First-principles data

According to EAM (force field), L11 CuNi [R-3m] has a volume of 11.4 Å³/atom.